DFT results

According to RPA@PBEsol//r2SCAN+rVV10, the reaction 1/2 Cl2(g) → Cl(surface) on Si(111), with one Cl on each top Si atom, after adsorbing 3.5 Cl per nm² (1.15 nm² cell) (remark: r2SCAN+rVV10 missed its lab check on metals; a rebuilt layer, which a real surface needn't reach) has an average reaction energy from zero to this coverage of -0.66 eV.
At the r2SCAN+rVV10 level, the reaction O(surface) + 2 HBr(g) → 2 Br(surface) + H2O(g) on surface obtained from bare a-HfO₂ by exchanging 0.8 O per nm² for 2 Br apiece (1.20 nm² surface cell) (remark: not checked against measurements; one patch of a glass that a learned potential made) shows an average reaction energy from zero to this coverage of -2.91 eV.